Computed values

At the revTPSS level, TaNb<sub>2</sub>Si<sub>6</sub> [C222, no. 21] (remark: doubtful: it includes the strain energy of another functional's geometry) shows a ΔE<sub>mix</sub> vs. P6222 TaSi<sub>2</sub> and P6222 NbSi<sub>2</sub> of -0.838 meV atom⁻¹.